Calculated properties

Compound, Space group, System, Functional, Result
Li6V2O7, C2/c, -, r2SCAN+rVV10, calculated band gap 0.42 eV
tetragonal BaBi2Zn, I4/mmm, -, r2SCAN+rVV10, formation energy -0.62 eV/atom
monoclinic Ni3RhSi4, Pm, -, "r2SCAN, from the Fermi surface", mean plasma frequency 4.24 eV
M-NdO4Ta, -, -, DFT (r2SCAN), shear modulus 68 GPa; Young's modulus 176 GPa
rhombohedral F3N3S3, R-3, (01-12) surface plane, r2SCAN+rVV10, surface energy 0.07 J/m2
tetragonal CsP3Zn4, P4/mmm, -, DFT (r2SCAN), bulk modulus 44 GPa
tetragonal KLiSe, P4/nmm, no spin, DFT (r2SCAN), bulk modulus 26 GPa
rhombohedral Rh3Sr2Zn, R-3m, -, DFT (PBEsol), volume 18.6 Å³/atom